Calculated properties

- the aqueous cleavage of the Ge-Ge bond of GeF3-GeH3 (a cluster model of germanium) by HF2⁻, 3 further explicit waters, etchant at 1 mol/L, an alternative to the lowest path found, associative path: ωB97M-V/SMD//B3LYP-D4 (remark: this method missed its lab check; rough, as a constrained structure stands in for a saddle; ωB97M-V's barriers for Ge and SiGe are far above those from measured etch rates) Gibbs energy barrier at 25 °C (largest rise from the reactants or any minimum reached first) 140.4 kJ/mol
- rupture of the Ta–O bond of TaO(OH)₂-OTaO(OH)₂ (a molecular model of Ta₂O₅) on attack by acetic acid in water, 3 additional explicit waters, etchant concentration 1 mol/L, via initial coordination of the entering group to the metal: ωB97M-V/SMD//B3LYP-D4 (remark: this method missed its lab check; the metal has fewer neighbors than in many solids, so may react far more easily than its film; the metal may hold too few waters; ωB97M-V's barriers on metals are below measured ones; forms with a further bridge, which can be much lower, were left out) Gibbs energy barrier at 25 °C (largest rise from the reactants or any minimum reached first) 76.7 kJ/mol, log10 of the Eyring rate per bond in s⁻¹ (25 °C, 1 mol/L of etchant) -0.6
- aqueous cleavage of the Si-N bond of Si(OH)2-NH in the ring Si(OH)2NH(SiH2NH) (a cluster model of silicon nitride) by HF with H3O⁺, 1 M pre-complexed etchant, +3 explicit H2O, associative route, alternative to the lowest route found: ωB97M-V/C-PCM//B3LYP-D4 (remark: this method missed its lab check; rough, as a constrained structure stands in for a saddle; ωB97M-V's Si-N barriers are far below those from measured etch rates) Gibbs energy barrier at 25 °C (largest rise from the reactants or any minimum reached first) 17.0 kJ/mol
- cleavage of the Ge–Si bond by aqueous F⁻ in the Ge(SiH₃)₂(OH)-SiH₃ cluster model of SiGe, associative pathway, 3 additional explicit waters, etchant concentration 1 mol/L: PBE0-D3(BJ)/SMD//B3LYP-D4 (remark: this method missed its lab check; ωB97M-V's barriers for Ge and SiGe are far above those from measured etch rates) Gibbs energy barrier at 25 °C (largest rise from the reactants or any minimum reached first) 145.3 kJ/mol, log10 of the Eyring rate per bond in s⁻¹ (25 °C, 1 mol/L of etchant) -12.7
- Si–Si bond cleavage in the SiGe cluster model Si(GeH₃)₂(OH)-SiH₃ by HF₂⁻ in aqueous solution, 1 M etchant, 3 more waters treated explicitly, associative channel, distinct from the lowest-lying path found: r2SCAN-D4/SMD//B3LYP-D4 (remark: this method missed its lab check) Gibbs energy barrier at 25 °C (largest rise from the reactants or any minimum reached first) 77.6 kJ/mol
- the aqueous cleavage of the Si-O bond of Si(OH)3-OZr(OH)3 (a cluster model of a silicate of Zr) by water (helped by H3PO4), 3 further explicit waters, etchant at 1 mol/L, associative path: ωB97M-V/C-PCM//B3LYP-D4 (remark: this method missed its lab check; the metal has fewer neighbors than in many solids, so may react far more easily than its film; the metal may hold too few waters; forms with a further bridge, which can be much lower, were left out) Gibbs energy barrier at 25 °C (largest rise from the reactants or any minimum reached first) 96.6 kJ/mol, log10 of the Eyring rate per bond in s⁻¹ (25 °C, 1 mol/L of etchant) -4.1
- aqueous cleavage of the Sn-O bond of Sn(OH)3-OZn(OH)(H2O)2 (a cluster model of an oxide of In, Ga, Zn or Sn, such as IGZO or ITO) by HF, 3 additional explicit waters, etchant concentration 1 mol/L, via initial coordination of the entering group to the metal: PBE0-D3(BJ)/SMD//B3LYP-D4 (remark: this method missed its lab check; the metal has fewer neighbors than in many solids, so may react far more easily than its film; the metal may hold too few waters; ωB97M-V's barriers on metals are below measured ones; forms with a further bridge, which can be much lower, were left out) Gibbs energy barrier at 25 °C (largest rise from the reactants or any minimum reached first) 50.1 kJ/mol, log10 of the Eyring rate per bond in s⁻¹ (25 °C, 1 mol/L of etchant) 4.0
- Si-O bond breaking by H2O in the water-solvated SiF₃-OSiH₃ cluster model of SiO₂, competing associative path, not the lowest found, 3 extra explicit waters, pure water: PBE0-D3(BJ)/SMD//B3LYP-D4 (remark: this method missed its lab check) Gibbs energy barrier at 25 °C (largest rise from the reactants or any minimum reached first) 34.0 kJ/mol